Calculated properties

r2SCAN with HSE06 band edges gives Sm on Ba's site in Ba2HfO4 (space group I4/mmm) (remark: further charges may be stable; 4f levels left out) a (+/0) donor level above the valence band of 4.76 eV and a (+/0) donor level below the conduction band of 0.09 eV. r2SCAN gives a (10-1)-oriented surface of monoclinic YFeSi2 (space group P21/m) (terminated by Si over Si and Fe) a workfunction of 4.6 eV. r2SCAN on a learned potential's paths predicts that O migration by the interstitial mechanism in anti-CdI2-type Ti2O (space group P-3m1) (path: the easiest) has a diffusion barrier of 1.76 eV. r2SCAN gives the (101) surface of CuGe2As3 (space group Imm2) (ending in As over 2 As) a workfunction of 5.6 eV. r2SCAN with HSE06 band edges gives antisite nitrogen on the gallium sublattice in luzonite-type In0.25Ga0.75N (at the chemical potentials of the host's decomposition phases) a defect formation energy at the valence band maximum (q = +2) of 4.70 eV, a defect formation energy at the valence band maximum (q = +1) of 5.71 eV, a defect formation energy at the valence band maximum (q = 0) of 6.54 eV and a defect formation energy at the valence band maximum (q = -1) of 8.52 eV. r2SCAN predicts that a (001)-oriented surface of monoclinic CoAl2Si2 (space group C2/m) (terminated by Si over Al) has an average surface stress (f_xx + f_yy)/2 (positive in tension) of 3.7 N/m. r2SCAN gives the gold–niobium anti-site defect pair in hexagonal NbAu2 (space group P6/mmm) (charge: 0) an E_f (close antisite pair) of 2.65 eV. r2SCAN with HSE06 band edges predicts that a selenium-site vacancy in monoclinic YSc3Se6 (space group P21/m) (crystallographic site 2e at (0.45, 0.25, 0.11), synthesis conditions most favoring the defect) (remark: further charges may be stable) has a defect formation energy at the valence band maximum (q = +2) of -0.86 eV, a defect formation energy at the valence band maximum (q = +1) of 0.20 eV and a defect formation energy at the valence band maximum (q = 0) of 1.34 eV. r2SCAN with HSE06 band edges gives N on S's site in CdZn4Se4S (space group Imm2) (in the growth that favours it most) (remark: further charges may be stable) an energy of defect formation with the Fermi level at the gap centre of 2.00 eV. r2SCAN predicts that a (001)-oriented surface of tetragonal niobium arsenide (NbAs) (space group I41md) (terminated by Nb over As) has a workfunction of 3.9 eV. r2SCAN+rVV10 predicts that a (110)-oriented surface of tetragonal MnSn4Te5 (space group I4) (terminated by Sn over Te) has a mean surface energy γ of 0.39 J/m2 and an azimuthally averaged mean surface stress (tensile > 0) of -0.2 N/m. r2SCAN gives a randomly mixed alloy of ScxY1−xGe (x = 0.233) (space group Cmcm) a heat of mixing of 17.3 meV atom⁻¹, a regular solution parameter Ω of 0.194 eV per shared site, a volumetric mass density of 5.73 g/cc and a relative volume of mixing ΔV_mix/V_Vegard of 0.4 %. r2SCAN+rVV10 with HSE06 band edges gives fluorine on the oxygen site in orthorhombic cesium peroxide (Cs2O2) (space group Immm) (in the growth regime where the defect forms most readily) (remark: further charges may be stable) a defect formation energy at the valence band maximum (q = 0) of 1.13 eV and a defect formation energy at the valence band maximum (q = -1) of 2.23 eV. r2SCAN+rVV10 with HSE06 band edges predicts that O vacancy in C8H8O2 (space group P21/c) (site 4e at 0.11 0.05 0.87, in equilibrium with the phases into which the crystal would decompose) (remark: Its formation energy is below zero at every Fermi level, so either the crystal takes up this defect in bulk, or a competing phase that would limit it isn't listed) has an energy of defect formation with the Fermi level at the gap centre of -0.12 eV. r2SCAN+rVV10 with HSE06 band edges predicts that antisite indium on the zinc sublattice in triclinic ZnIn2Te3Se (space group P1) (in the growth regime where the defect forms most readily) has a defect formation energy at the valence band maximum (q = +1) of -0.83 eV, a defect formation energy at the valence band maximum (q = 0) of 0.80 eV and a defect formation energy at the valence band maximum (q = -1) of 2.65 eV. r2SCAN+rVV10 with HSE06 band edges gives fluorine on the sulfur site in triclinic antimony(III) sulfide (Sb2S3) (space group P-1) (Wyck. 2i, x/a = 0.06, y/b = 0.09, z/c = 0.38) an emission linewidth at room temperature for hole capture by the 0 charge state of 0.47 eV. r2SCAN with HSE06 band edges gives manganese on the yttrium site in orthorhombic yttrium orthoaluminate (YAlO3) (space group Pnma) (in the growth regime where the defect forms most readily) a defect formation energy at the valence band maximum (q = -3) of 19.13 eV and a defect formation energy at the valence band maximum (q = -4) of 26.48 eV. r2SCAN+U gives a (101)-oriented surface of triclinic Fe10O11 (space group P-1) (terminated by O over Fe) a surface energy σ of 0.8 J/m2. r2SCAN predicts that the (100) surface of La12MgIn3 (space group P4/mmm) (ending in 8 La over La4MgIn3) has a workfunction of 3.0 eV. r2SCAN+rVV10 with HSE06 band edges gives nitrogen on the sulfur site in monoclinic ordered ZrSe0.5S1.5 (space group C2/m) (Wyckoff position 4i (0.37, 0, 0.05), at the chemical potential limit that most favours the defect) a defect formation energy at the valence band maximum (q = +1) of 1.89 eV, a defect formation energy at the valence band maximum (q = 0) of 1.75 eV and a defect formation energy at the valence band maximum (q = -1) of 1.76 eV. r2SCAN gives a (10-10)-oriented surface of hexagonal HfNiGa (space group P-62m) (terminated by a half layer of HfNiGa over Ga) a mean surface energy γ of 2.31 J/m2 and an azimuthally averaged mean surface stress (tensile > 0) of 1.5 N/m. r2SCAN+U gives a (01-12)-oriented surface of triple perovskite barium cobalt niobate (terminated by a half layer of O over BaNbO) a sphere-integrated magnetic moment of the topmost cobalt atoms of 2.58 μB. r2SCAN with HSE06 band edges gives an arsenic-site vacancy in tetragonal BaMgAsF (space group P4/nmm) (in the growth regime where the defect forms most readily) (remark: further charges may be stable) a defect formation energy at the valence band maximum (q = +3) of -0.98 eV, a defect formation energy at the valence band maximum (q = +2) of -1.02 eV, a defect formation energy at the valence band maximum (q = +1) of -0.47 eV, a defect formation energy at the valence band maximum (q = 0) of 1.47 eV and a defect formation energy at the valence band maximum (q = -1) of 3.79 eV. r2SCAN+U predicts that a (110)-oriented surface of tetragonal Sr2CoGe2O7 (space group P-421m) (terminated by Sr over 2 O, from the bulk band edges) has an E_vac − E_CBM of 1.8 eV. r2SCAN gives zinc on the indium site complexed with magnesium on the indium site in c-indium sesquioxide a (0/2-) transition level above the valence band of 0.92 eV. HSE06 predicts that nitrogen on the oxygen site complexed with indium on the zinc site in zincite (zinc(II) oxide) (remark: shallow levels aren't counted) has a highest charge state in which the defect is stable of 1 e and a lower limit of the stable charge-state range of 0 e. r2SCAN gives a (100)-oriented surface of tetragonal ZnHfN2 (space group I41/amd) (terminated by ZnHfN2 over ZnHfN2, from the bulk band edges) an ionization potential (IP) of 4.2 eV. r2SCAN gives monoclinic Ni5O4(AsO4)2 (space group C2/m) a spin polarization of the density of states at the Fermi level of -95 %. r2SCAN+rVV10 predicts that rhombohedral Hf2AsS2 (space group R-3m) has an energy of exfoliation of 20.3 meV Å⁻², an exfoliation energy E_exf of 48 meV atom⁻¹, a monolayer density of states at the Fermi level of 0.31 per eV per atom, a monolayer work function of 5.07 eV and a geometric thickness of one layer (without vdW radii) of 6.05 Å. r2SCAN+rVV10 on a learned potential's paths predicts that cesium diffusion via vacancies in orthorhombic Cs2MnVS4 (space group Fddd) (ion charge: 1, path: the easiest that leads in all three directions) has an activation energy for migration in all three dimensions of 0.74 eV. HSE06 gives phosphorus on the carbon site in 10H-silicon carbide (space group P3m1) (site 1a: 0 0 0.68) a (+/0) donor level above the valence band of 2.84 eV and a (+/0) donor level below the conduction band of 0.07 eV. When SiC (4H, P63mc) is measured, the defect level below the conduction band is 0.054 eV (for P, donor, shallower of two levels) and the defect level below the conduction band is 93 meV, or 0.093 eV (for P, donor, deeper of two levels). HSE06 gives zirconium diffusing interstitially in polar orthorhombic hafnium dioxide (charge state +4) (remark: r2SCAN's barrier changed by +0.48 eV from the smaller supercell to the larger, so it may not be converged in the cell's size) a migration barrier along [0 0 1] of 2.76 eV.